HSE06 on r2SCAN+rVV10 geometries predicts that a cubic-derived (Fm-3m) ZrO$_{2}$ (110) film with 8 layers of metal ions and vacuum on both sides (clean surface) (remark: not checked against measurements; the film left that phase as it relaxed, and what it became depends on the search) has a slab energy in excess of the bulk crystal divided by the total area of both surfaces of 1.180 J m⁻², an excess energy over the monoclinic bulk crystal (space group P21/c) of 505.8 meV per cation and an unsigned vacuum potential jump ΔV$_{vac}$ between opposite faces of 0.00 eV.

HSE06 on r2SCAN+rVV10 geometries gives a free-standing (001) slab of polar orthorhombic (Pca21) Hf$_{0.5}$Zr$_{0.5}$O$_{2}$ with 6 cation layers (polar axis ∥ c, alternating Hf/Zr planes, 2 NH$_{3}$ added per face per 26 Å², +/− faces from as-cut P) (remark: not checked against measurements; the film left that phase as it relaxed, and what it became depends on the search) a surface excess energy per unit area relative to the parent crystal and gaseous NH$_{3}$ at 0 K, averaged over both sides of 0.643 J m⁻² and a formation energy relative to monoclinic P21/c bulk and gas-phase NH$_{3}$ at 0 K of 244.1 meV per cation.

PBEsol on r2SCAN+rVV10 geometries gives a free-standing (101) film of 6 cation layers cut from polar orthorhombic (Pca21) HfO2 (polar axis c, bare) (remark: not checked against measurements; includes the effect of the field from its faces' net charge; it may have no barrier to the lower form; only metastable) a slab energy in excess of the bulk crystal divided by the total area of both surfaces of 1.950 J m⁻² and an excess energy over the monoclinic bulk crystal (space group P21/c) of 798.4 meV per cation.